GGA-PBE gives a (11-20)-oriented ordered Ga0.5Al0.5Sb surface (R3m, No. 160) (slab thickness = 11.0 Å) a calculated bandgap of 0.60 eV.
LDA gives the (010) surface of CaZrS3 (calcium zirconium sulfide) (Pnma, No. 62) (slab thickness = 7.4 Å) a calculated bandgap of 1.31 eV.
HSE gives an atomically thin sheet of berndtite (tin disulfide) (P-3m1, No. 164) (N = 3 layers) a calculated bandgap of 2.33 eV. Measurements on SnS2 (P-3m1) find a band gap of 2.27 eV (monolayer).
r²SCAN+rVV10 predicts that an atomically thin sheet of ordered Sb2Se1.5Te1.5 (Cm, No. 8) (N = 2 layers) has a calculated bandgap of 0.47 eV. In the lab, bulk Sb2Se1.5Te1.5 (alloy) shows an optical gap of 0.09 eV (optical properties).
r²SCAN gives PtS2 (platinum disulfide) (P-3m1, No. 164) (remark: doubtful: the gap is so narrow that the bands may be crossed or inverted) a calculated bandgap of 0.12 eV. Experiment gives it a band gap of 0.95 eV (layer-type structure).
optB88-vdW gives an atomically thin sheet of GeSb2Te4 (GST124) (R3m, No. 160) (1 ML) a calculated bandgap of 0.36 eV.
GGA-PBEsol predicts that RuPtNi2Si4 (Pm) has a calculated bandgap of 0.00 eV.
RPBE predicts that Ir2P (Fm-3m) has a calculated bandgap of 0.00 eV.
HSE06@PBE gives the (11-20) surface of 4H-ZnS (P63mc) (7.6 Å film) a calculated bandgap of 3.86 eV. When bulk ZnS (4H, P63mc) is measured, the band gap is 3.85 eV.
PBE+D3(BJ) predicts that an atomically thin sheet of ordered In0.5Ga0.5S0.5Se0.5 (R3m, No. 160) (N = 3 layers) has a calculated bandgap of 0.95 eV.
r²SCAN predicts that the (010) surface of TaNbAsP (Imm2) (6.8 Å film) has a calculated bandgap of 0.00 eV.
mBJ predicts that ordered Hf0.5Zr0.5Si0.5Ge0.5O4 (I-4m2, No. 119) has a calculated bandgap of 5.97 eV.